gaseous MoCpCl(CO)2, name: dicarbonylchloro(cyclopentadienyl)molybdenum
functional: binary-encounter-Bethe (BEB) theory on G0W0 levels//ωB97X-D3(BJ)
remark: not checked against measurements; a ground state's spin is unsure
electron-impact TICS at 50 eV: 25.3 Å²
electron-impact TICS at 70 eV: 26.9 Å²
electron-impact TICS at 100 eV: 26.3 Å²
electron-impact TICS at 200 eV: 21.0 Å²
electron-impact TICS at 500 eV: 12.5 Å²
electron-impact TICS at 1000 eV: 7.59 Å²

bare Ru(0001), one impact of a neutral 5 eV Cl atom, incident along the normal, on a line that passes 0.77 Å from Ru at the top and 1.30 Å from Ru 2.0 Å below the top, slab at 0 K
functional: PBEsol on r²SCAN geometries
remark: not checked against measurements; one trajectory, not a mean
energy of the relaxed slab containing the Cl, plus the ejecta at rest, minus that of the untouched slab and the free projectile: -4.18 eV